Simulation summary

DFT-r2SCAN predicts that the (100) face of Gd3SbO3 (space group C2/m, no. 12) has an ionization energy of 2.41 eV.